Simulation summary

| Formula | System | Method | Remark | Result |
|---|---|---|---|---|
| amorphous HfO2 bearing 6.7 fluorine atoms per square nanometer | reaction F* + aniline → NHPh* + HF, 1.19 nm² of surface per supercell | r2SCAN+rVV10 | not checked against measurements; one patch of a glass that a learned potential made; the slab has a lower form | reaction energy (from the separated reactants to the adsorbed products) -0.20 eV; reaction energy (from the separated reactants to the separated products) 0.96 eV; desorption energy of the gaseous product 1.17 eV |
| SiH3OCH(CH3)2* decomposition to SiH2OCH(CH3)2* + H* on the Si termination of C49-TiSi2(021) in the a < c < b cell setting | - | rev-vdW-DF2 | not checked against measurements | reaction energy (each species adsorbed separately) -0.98 eV |
| bond scission of adsorbed SiCl2CH3 that gives CH3* and SiCl2* on the Si-terminated (10-12) surface of TaSi2 | - | RPBE//rev-vdW-DF2 | not checked against measurements | reaction energy (each species adsorbed separately) 0.15 eV |
| dissociation of adsorbed CHOH into HCO* and H* on Si-terminated Mo3Si(110) | - | r2SCAN+rVV10//rev-vdW-DF2 | not checked against measurements | reaction energy (each species adsorbed separately) 0.03 eV |
| reaction Al(Me-amd)(CH3)2* → Al(CH3)2* + Me-amd* on Al-terminated RuAl(100) | Me-amd: N,N'-dimethylacetamidinate | RPBE//rev-vdW-DF2 | this method puts whole depositions too far uphill | reaction energy (each species adsorbed separately) -0.42 eV |
| Ir(111) with 8.8 F per nm² on its terrace | etch step *IrF3 + *F → IrF4(g) (the Ir is an adatom, and takes F from the terrace), 1.02 nm² cell | RPBE//r2SCAN+rVV10 | not checked against measurements | reaction energy (to the adsorbed products, before desorption) 0.74 eV; reaction energy (to the adsorbed product in its lowest form found) 0.66 eV |
| TiN (100), bare | reaction [C4H9O3P]H* + MoF6 → [C4H9O3P]MoF5* + HF at a full inhibitor layer of butylphosphonic acid (bound by BuPO3H2 → PC4H10O3* + ½ H2; 5.6 per nm²), less one molecule per cell,, 1.78 nm² of surface per supercell | rev-vdW-DF2//r2SCAN+rVV10 | not checked against measurements; other bonds change too | reaction energy (from the separated reactants to the separated products) -1.25 eV |
| step in which adsorbed CH2CHC and adsorbed O react to give adsorbed CHCHC and adsorbed OH on Co(0001) | - | rev-vdW-DF2 | not checked against measurements | reaction energy (each species adsorbed separately) 0.26 eV |
| cleavage of adsorbed CH3C into CH3* and C* at the γ-TiAl(110) surface terminated by Al atoms | - | optB88-vdW//rev-vdW-DF2 | not checked against measurements | reaction energy (each species adsorbed separately) 0.27 eV |
| amorphous Al2SiO5 | reaction Al-O + HF → Al-F + H-O of one molecule with one Al-O bond, lowest found in a search over such bonds | r2SCAN+rVV10 | this method missed its lab check on reaction energies; a learned potential made the glass; the search is unsure in glasses with a metal; the attacked bond doesn't fully break | reaction energy (from the free gas and the empty glass, negative if favourable) -2.15 eV |
| amorphous TiO2 surface bearing 4.1 OH groups per nm² | reaction OH* + Hacac → acac* + H2O (Hacac = acetylacetone (enol)), 1.46 nm² of surface per supercell | ωB97M-V//r2SCAN+rVV10 | not checked against measurements; one patch of a glass that a learned potential made | reaction energy (from the separated reactants to the adsorbed products) -1.32 eV; reaction energy (from the separated reactants to the separated products) -0.01 eV; reaction energy (from the separated reactants to the separated products, with the surface annealed) -0.50 eV; desorption energy of the gaseous product 1.31 eV |
| SiF3CH3* → CH3* + SiF3* on Si-terminated tetragonal WSi2(112) | - | rev-vdW-DF2 | not checked against measurements | reaction energy (each species adsorbed separately) -0.93 eV |
| reaction Ni(CH2CHCH2)(Cp)* + H* → Ni(CH2CHCH2)* + CpH* on Ni/Si-terminated NiSi(010) (axes b < a < c) | - | RPBE//rev-vdW-DF2 | this method puts whole depositions too far uphill | reaction energy (each species adsorbed separately) -2.00 eV |
| clean Ru(0001) surface | reaction C6H13S* + H2 → HexSH + H* at a full inhibitor layer of hexanethiol (bound by HexSH → C6H13S* + ½ H2; 5.7 per nm²), 1.57 nm² of surface per supercell | RPBE//r2SCAN+rVV10 | r2SCAN+rVV10 missed its lab check on layers' densities and losses | reaction energy (from the separated reactants to the adsorbed products) 1.16 eV; reaction energy (from the separated reactants to the separated products) -0.40 eV; reaction energy (from the separated reactants to the separated products, with the surface annealed) -0.15 eV; desorption energy of the gaseous product -1.56 eV |
| amorphous Al2O3 with 7.2 OH per nm² | reaction [C4H10O3Si]H* + MoO2Cl2 → [C4H10O3Si]MoO2Cl* + HCl at a full inhibitor layer of butyltrihydroxysilane (bound by Si(nBu)(OH)3 + OH* → SiC4H11O3* + H2O; 3.6 per nm²), 1.11 nm² cell | optB88-vdW//r2SCAN+rVV10 | not checked against measurements; one patch of a glass that a learned potential made; the slab has a lower form | reaction energy (from the separated reactants to the separated products) -0.14 eV |
| dissociation of CH3CH* into CH2CH* and H* on Si-terminated hexagonal MoSi2(10-11) | - | optB88-vdW//rev-vdW-DF2 | not checked against measurements | reaction energy (each species adsorbed separately) 0.09 eV |
| bond scission of adsorbed Co(CH2CHCH2)(CO)3 that gives Co(CH2CHCH2)(CO)2* and CO* on the Si-terminated (111) surface of CoSi2 | - | RPBE//rev-vdW-DF2 | this method puts whole depositions too far uphill; an adsorbed state has a lower form, perhaps behind a barrier | reaction energy (each species adsorbed separately) -1.01 eV |
| *MoOCl4 → *MoOCl3 + *Cl over Mo(321) | - | optB88-vdW//rev-vdW-DF2 | this method puts whole depositions too far uphill | reaction energy (each species adsorbed separately) -1.64 eV |
| clean W(110) surface | reaction [C3H9O3Si]* + HfCp(NMe2)3 → NMe2* + [C3H9O3Si]Hf(C5H5)(NMe2)2* (HfCp(NMe2)3 = (cyclopentadienyl)tris(dimethylamido)hafnium) at a full inhibitor layer of trimethoxy(phenyl)silane (bound by SiPh(OMe)3 → SiC9H13O3* + ½ H2; 1.3 per nm²), 1.48 nm² of surface per supercell | rev-vdW-DF2//r2SCAN+rVV10 | not checked against measurements; a product has no bond to the surface, and might desorb; other bonds change too | reaction energy (from the separated reactants to the adsorbed products) -1.17 eV |
| amorphous Al3O3N | reaction Al-N + H2O → Al-OH + H-N of one molecule with one Al-N bond, at one 1.87 Å bond picked for a low transition state, with the attacked Al bonded to 2 O and 2 N, and the leaving N to 4 Al at angles of 82°, 110° and 156° to the bond | rev-vdW-DF2 on r2SCAN+rVV10 geometries | the same calculation in r2SCAN+rVV10 missed its lab check on reaction energies; a learned potential made the glass; other bonds change too; the search is unsure in glasses with a metal | reaction energy (from the free gas and the empty glass, negative if favourable) -0.14 eV |
| amorphous Si3N4 with surface densities of 4.3 NH2 and 4.3 NH per nm² | reaction N-H* + HfCl4 → N-HfCl3* + HCl at a full inhibitor layer of butyltrihydroxysilane (bound by Si(nBu)(OH)3 + NH2* → SiC4H11O3* + NH3; 3.4 per nm²), less one molecule per cell,, 1.16 nm² of surface per supercell | rev-vdW-DF2//r2SCAN+rVV10 | not checked against measurements; its edge-sharing tetrahedra may be unusually reactive; one patch of a glass that a learned potential made; the reference layer relaxed to a lower form; the separated products may be too high; the slab has a lower form | reaction energy (from the separated reactants to the separated products) 0.76 eV |
| amorphous Ta2O5 surface bearing 4.7 OH groups per nm² | reaction O-H* + SiMe2(NMe2)2 → O-SiMe2(NMe2)* + HNMe2 (SiMe2(NMe2)2 = bis(dimethylamino)dimethylsilane), 1.27 nm² of surface per supercell | HSE06-D3(BJ)//r2SCAN+rVV10 | not checked against measurements; one patch of a glass that a learned potential made; the slab has a lower form | reaction energy (from the separated reactants to the adsorbed products) -2.11 eV; reaction energy (from the separated reactants to the separated products) -1.29 eV; reaction energy (from the separated reactants to the separated products, with the surface annealed) -1.75 eV; desorption energy of the gaseous product 0.82 eV |
| dissociation of CH2OH* into CH2* and OH* on Mo/N-terminated β-Mo2N(001) | - | rev-vdW-DF2 | not checked against measurements; the program warned about an electronic state | reaction energy (each species adsorbed separately) -1.06 eV |
| bond scission of adsorbed Al(CH3)ClI that gives AlClI* and CH3* on the Al-terminated (110) surface of Al3Ta | - | optB88-vdW//rev-vdW-DF2 | this method puts whole depositions too far uphill | reaction energy (each species adsorbed separately) 0.57 eV |
| the reaction CHCHCCCHCH* → CHCHCCCH* + CH* on Si-terminated IrSi(011) (axes b < a < c) | - | r2SCAN+rVV10//rev-vdW-DF2 | not checked against measurements | reaction energy (each species adsorbed separately) 1.23 eV |
| splitting of Al(C2H5)F2* into AlF2* + C2H5* on the mixed aluminum/rhodium-terminated RhAl(110) surface | - | r2SCAN+rVV10//rev-vdW-DF2 | this method puts whole depositions too far uphill | reaction energy (each species adsorbed separately) 0.14 eV |
| transfer of a cyclo[CCHCHCHCHCH] ligand from Ti(cyclo[CCHCHCHCHCH])(C6H6)* to the Al-terminated Al3Ti(110) surface, leaving Ti(C6H6)* | - | rev-vdW-DF2 | this method puts whole depositions too far uphill | reaction energy (each species adsorbed separately) -0.35 eV |
| clean Cu(111) surface | reaction Hf(NMe2)4 → Hf(NMe2)3* + NMe2* (Hf(NMe2)4 = tetrakis(dimethylamido)hafnium) at a full inhibitor layer of pivalic acid (bound by tBuCOOH → C5H9O2* + ½ H2; 3.4 per nm²), 1.48 nm² of surface per supercell | optB88-vdW//r2SCAN+rVV10 | not checked against measurements; the inhibitors move aside, over an unknown barrier | reaction energy (from the separated reactants to the adsorbed products) 1.59 eV |
| dissociation of adsorbed SiCl2 into SiCl* and Cl* on Si-terminated NiSi2(111) | - | r2SCAN+rVV10//rev-vdW-DF2 | not checked against measurements | reaction energy (each species adsorbed separately) -0.26 eV |
| organosilicate glass (SiCOH) with CH2 as a quarter of its bridges (modelled as Si32C16O48H32) | reaction Si-O + HCl → Si-Cl + H-O of one molecule with one Si-O bond, at one 1.63 Å bond picked for a low product, with the attacked Si bonded to 3 O and 1 C, and the leaving O to 2 Si at an angle of 148° to the bond | rev-vdW-DF2 on r2SCAN+rVV10 geometries | the same calculation in r2SCAN+rVV10 missed its lab check on reaction energies; the glass is a bond-switching model | reaction energy (from the free gas and the empty glass, negative if favourable) 0.12 eV |
| Cu2O(100) with 5.6 bridging OH per nm² (a model of copper's native oxide) | reaction O-H* + MoCl5 → O-MoCl4* + HCl, 1.43 nm² cell | r2SCAN+rVV10 | not checked against measurements | reaction energy (from the separated reactants to the adsorbed products) -2.77 eV; reaction energy (from the separated reactants to the separated products) -2.29 eV; desorption energy of the gaseous product 0.49 eV |
| the reaction Rh(EtCp)(chd)* → Rh(cyclo[C(CHCH3)CHCHCHCH])(chd)* + H* on Rh(111) | chd: 1,3-cyclohexadiene | rev-vdW-DF2 | this method puts whole depositions too far uphill | reaction energy (each species adsorbed separately) -2.14 eV |